Simulation summary

Task: estimate the DD-PBE0 result for F_O in amorphous In-Ga oxide (In:Ga = 2:1) (oxygen site, original nearest neighbors: Ga 1.84 Å, In 2.11 Å, In 2.20 Å) (remark: a learned potential made the glass; not checked against measurements; one site in one model).
Answer: Fermi level, counted upwards from the conduction band minimum, at which the ion takes two electrons and parts into a neutral O vacancy and a distant ion (charge +1) 0.66 eV

Q: What does DFT (r2SCAN) give for the chlorine-on-oxygen substitutional defect in amorphous indium-gallium-zinc oxide (In:Ga:Zn molar ratio of 3:2:1) (O site originally coordinated by two Ga at 1.88 and 1.89 Å and two In at 2.25 and 2.29 Å) (remark: a learned potential made the glass; not checked against measurements; one site in one model; includes a lasting rearrangement of the glass)?
A: The Fermi level, counted upwards from the conduction band minimum, at which the ion takes two electrons and parts into a neutral O vacancy and a distant ion (charge +1) is 0.82 eV.

Task: estimate the hybrid DFT (HSE06) result for F_O in amorphous In-Zn oxide (In:Zn = 1:3) (O site originally coordinated by three Zn at 1.95, 1.98 and 2.01 Å and one In at 2.22 Å) (remark: a learned potential made the glass; not checked against measurements; one site in one model).
Answer: Fermi level, counted upwards from the conduction band minimum, at which the ion takes two electrons and parts into a neutral O vacancy and a distant ion (charge +1) 0.66 eV

Task: estimate the hybrid DFT (HSE06) result for the fluorine-on-oxygen substitutional defect in amorphous indium-gallium-zinc oxide (In:Ga:Zn molar ratio of 1:1:2) (O site originally coordinated by Zn (1.97 Å) and three In (2.12, 2.17 and 2.30 Å)) (remark: a learned potential made the glass; not checked against measurements; one site in one model).
Answer: Fermi level, counted upwards from the conduction band minimum, at which the ion takes two electrons and parts into a neutral O vacancy and a distant ion (charge +1) 0.21 eV

Q: What does DFT (r2SCAN) give for a substitutional fluorine impurity (F_O) in low-density (4.75 g cm⁻³) amorphous InGaZnO₄ (where the removed O had bonds to Ga (1.88 Å), Zn (2.01 Å) and In (2.26 and 2.45 Å)) (remark: a learned potential made the glass; not checked against measurements; one site in one model; includes a lasting rearrangement of the glass)?
A: The Fermi level, counted upwards from the conduction band minimum, at which the ion takes two electrons and parts into a neutral O vacancy and a distant ion (charge +1) is 0.71 eV.

Q: What does HISS give for F on O's site in amorphous In-Ga-Zn oxide (In:Ga:Zn = 5:1:6) (at an O site originally bonded to Zn at 1.99 Å, In at 2.05 Å, Zn at 2.12 Å, In at 2.31 Å) (remark: a learned potential made the glass; not checked against measurements; one site in one model)?
A: The Fermi level, counted upwards from the conduction band minimum, at which the ion takes two electrons and parts into a neutral O vacancy and a distant ion (charge +1) is 0.39 eV.

Task: estimate the DD-PBE0 result for F_O in amorphous In-Ga oxide (In:Ga = 1:1) (on a threefold-coordinated O site with Ga (1.84, 1.84 Å) and In (2.18 Å) neighbors in the pristine host) (remark: a learned potential made the glass; not checked against measurements; one site in one model; includes a lasting rearrangement of the glass).
Answer: Fermi level, counted upwards from the conduction band minimum, at which the ion takes two electrons and parts into a neutral O vacancy and a distant ion (charge +1) 0.24 eV

Q: What does HSE06 (relaxed in HSE06) give for F_O in amorphous Ga-Zn oxide (Ga:Zn = 1:1) (on a threefold-coordinated O site with Ga (1.86, 1.87 Å) and Zn (1.93 Å) neighbors in the pristine host) (remark: a learned potential made the glass; not checked against measurements; one site in one model)?
A: The Fermi level, counted upwards from the conduction band minimum, at which the ion takes two electrons and parts into a neutral O vacancy and a distant ion (charge +1) is -0.27 eV.

Task: estimate the DD-PBE0 result for the fluorine-on-oxygen substitutional defect in amorphous indium-gallium-zinc oxide (In:Ga:Zn molar ratio of 2:1:3) (oxygen position formerly bound to one zinc atom at 2.16 Å and three indium atoms at 2.05, 2.28 and 2.29 Å) (remark: a learned potential made the glass; not checked against measurements; one site in one model).
Answer: Fermi level, counted upwards from the conduction band minimum, at which the ion takes two electrons and parts into a neutral O vacancy and a distant ion (charge +1) 0.46 eV

Q: What does HISS give for Cl on O's site in amorphous In-Ga oxide (In:Ga = 3:1) (at an O site originally bonded to Ga at 1.84 Å, Ga at 1.98 Å, In at 2.24 Å, In at 2.43 Å) (remark: a learned potential made the glass; not checked against measurements; one site in one model; includes a lasting rearrangement of the glass)?
A: The Fermi level, counted upwards from the conduction band minimum, at which the ion takes two electrons and parts into a neutral O vacancy and a distant ion (charge +1) is 0.97 eV.

Task: estimate the DFT (r2SCAN) result for the chlorine-on-oxygen substitutional defect in amorphous indium-gallium-zinc oxide (In:Ga:Zn molar ratio of 3:1:1) (3-fold O site, pre-defect bonds to In of 2.06/2.06/2.17 Å) (remark: a learned potential made the glass; not checked against measurements; one site in one model).
Answer: Fermi level, counted upwards from the conduction band minimum, at which the ion takes two electrons and parts into a neutral O vacancy and a distant ion (charge +1) 0.49 eV

Q: What does DD-PBE0 give for Cl_O in amorphous In-Zn oxide (In:Zn = 5:1) (3-fold O site, pre-defect bonds to In of 2.04/2.07/2.11 Å) (remark: a learned potential made the glass; not checked against measurements; one site in one model; it settled at another place or with other bonds)?
A: The Fermi level, counted upwards from the conduction band minimum, at which the ion takes two electrons and parts into a neutral O vacancy and a distant ion (charge +1) is 0.78 eV.